First-principles data

Ta in Im-3m, under a constant hydrostatic pressure of 4 GPa, in tension along [111], other stresses relaxed, stress and strain counted from the hydrostatic state by r²SCAN => interatomic distance for the most elongated Ta–Ta neighbor pair under 0% tensile strain 2.842 angstrom, interatomic distance for the most elongated Ta–Ta neighbor pair under 1% tensile strain 2.871 angstrom, interatomic distance for the most elongated Ta–Ta neighbor pair under 2.5% tensile strain 2.913 angstrom, interatomic distance for the most elongated Ta–Ta neighbor pair under 5% tensile strain 2.984 angstrom, interatomic distance for the most elongated Ta–Ta neighbor pair under 7.5% tensile strain 3.055 angstrom, interatomic distance for the most elongated Ta–Ta neighbor pair under 8.8% tensile strain 3.091 angstrom